{"formula": "Pt2SiGe2", "sg": "Cm", "xc": "DFT-PBEsol", "lowest q = 0 optical phonon frequency ν_opt (minus sign if imaginary) [1/cm]": 43.60}
{"formula": "Rh2AuGe", "sg": "P4/mmm", "xc": "hybrid DFT (HSE06)", "lowest q = 0 optical phonon frequency ν_opt (minus sign if imaginary) [1/cm]": 25.24}
{"formula": "RuNiMgGa", "sg": "F-43m", "xc": "hybrid DFT (HSE06)", "lowest q = 0 optical phonon frequency ν_opt (minus sign if imaginary) [1/cm]": 198.9}
{"formula": "Ca2MgN2", "sg": "C2/m", "case": "biaxial ε∥ = +0.5%, (001) plane", "xc": "MACE-MPA-0 (machine-learned potential)", "lowest q = 0 optical phonon frequency ν_opt (minus sign if imaginary) [1/cm]": 139.2}
{"formula": "Nb4InC2P", "sg": "P-6m2", "xc": "PET-MAD-S 1.6 (machine-learned potential)", "lowest q = 0 optical phonon frequency ν_opt (minus sign if imaginary) [1/cm]": 58.52}
{"formula": "K2GeH6", "sg": "Fm-3m", "case": "on the lattice of K2SiH6", "xc": "DFT (LDA)", "lowest q = 0 optical phonon frequency ν_opt (minus sign if imaginary) [1/cm]": 151.7}
{"formula": "Zr3W3Ge2Si", "sg": "P-62m", "xc": "MACE-MPA-0 (machine-learned potential)", "lowest q = 0 optical phonon frequency ν_opt (minus sign if imaginary) [1/cm]": 92.38}
{"formula": "ordered ZnS0.6Te0.4", "sg": "C2", "case": "uniaxial strain ε = +3% along [010]", "xc": "hybrid DFT (HSE06)", "lowest q = 0 optical phonon frequency ν_opt (minus sign if imaginary) [1/cm]": 75.06}
{"formula": "CaO", "case": "uniaxial strain ε = +1.5% along [110]", "xc": "PET-OMat-S+D3(BJ) (machine-learned potential)", "lowest q = 0 optical phonon frequency ν_opt (minus sign if imaginary) [1/cm]": 262.5}
{"formula": "Mg3GeSe4", "sg": "I-42m", "xc": "DFT (r2SCAN)", "lowest q = 0 optical phonon frequency ν_opt (minus sign if imaginary) [1/cm]": 58.82, "average high-frequency dielectric constant": 5.561, "orientationally averaged refractive index in the long-wavelength limit": 2.358, "birefringence (ne − no)": -0.061}
{"formula": "ZnHfN2", "sg": "R-3m", "xc": "DFT-PBEsol", "lowest q = 0 optical phonon frequency ν_opt (minus sign if imaginary) [1/cm]": 56.26, "average high-frequency dielectric constant": 9.035, "orientationally averaged refractive index in the long-wavelength limit": 3.006, "birefringence (ne − no)": -0.301}
{"formula": "Sr2Sn", "sg": "Fm-3m", "xc": "PET-MAD-S 1.6 (machine-learned potential)", "lowest q = 0 optical phonon frequency ν_opt (minus sign if imaginary) [1/cm]": 104.6}
{"formula": "Sn4Si3C", "sg": "P3m1", "case": "biaxial ε∥ = +2.25%, (0001) plane", "xc": "GFN1-xTB (tight binding)", "lowest q = 0 optical phonon frequency ν_opt (minus sign if imaginary) [1/cm]": 14.31}
{"formula": "Cu2Te2Se", "sg": "C2/m", "case": "cell parameters taken from Ag2Te2Se", "xc": "DFT (r2SCAN)", "lowest q = 0 optical phonon frequency ν_opt (minus sign if imaginary) [1/cm]": -94.59}
{"formula": "BiSbSeTe2", "sg": "P2/m", "case": "uniaxial strain ε = +1.5% along [010]", "xc": "PET-OMAD-S+D3(BJ) (machine-learned potential)", "lowest q = 0 optical phonon frequency ν_opt (minus sign if imaginary) [1/cm]": 48.11}
{"formula": "SnGe2Si5", "sg": "Pmm2", "xc": "DFT (r2SCAN)", "lowest q = 0 optical phonon frequency ν_opt (minus sign if imaginary) [1/cm]": 75.08}
{"formula": "CsKGeCl6", "sg": "F-43m", "xc": "DFT-PBEsol", "lowest q = 0 optical phonon frequency ν_opt (minus sign if imaginary) [1/cm]": 40.71}
{"formula": "HfZrSe3Te", "sg": "P3m1", "case": "-2.25% uniaxial strain along [1-100]", "xc": "r²SCAN+D3(BJ)", "lowest q = 0 optical phonon frequency ν_opt (minus sign if imaginary) [1/cm]": 21.48}
{"formula": "Sb2CrO2Te3", "sg": "I4/mmm", "xc": "SevenNet-0 (machine-learned potential)", "lowest q = 0 optical phonon frequency ν_opt (minus sign if imaginary) [1/cm]": -101.9}
{"formula": "HfRuVSi2", "sg": "I-4m2", "xc": "DFT (r2SCAN)", "remark": "doubtful", "lowest q = 0 optical phonon frequency ν_opt (minus sign if imaginary) [1/cm]": 107.0}
{"formula": "ordered In0.75Ga0.25", "sg": "Pm-3m", "xc": "DFT-PBEsol", "lowest q = 0 optical phonon frequency ν_opt (minus sign if imaginary) [1/cm]": 55.23}
{"formula": "Na2TlInBr4", "sg": "P2/m", "xc": "DFT (r2SCAN)", "lowest q = 0 optical phonon frequency ν_opt (minus sign if imaginary) [1/cm]": 27.71, "average high-frequency dielectric constant": 3.760, "orientationally averaged refractive index in the long-wavelength limit": 1.939}
{"formula": "Na2BaSrBi2", "sg": "P-4m2", "xc": "N12", "lowest q = 0 optical phonon frequency ν_opt (minus sign if imaginary) [1/cm]": 41.91}
{"formula": "Pb4CdTe5", "sg": "I4/m", "xc": "GFN1-xTB (tight binding)", "lowest q = 0 optical phonon frequency ν_opt (minus sign if imaginary) [1/cm]": 35.83}